DFT results

Ru at the bcc Mo Σ5 (210)[001] symmetric tilt GB, one solute per 0.89 nm² of boundary area / r²SCAN (remark: this method missed its lab check) / segregation energy from a substitutional site in bulk Mo (negative if bound) (most stable site): -0.97 eV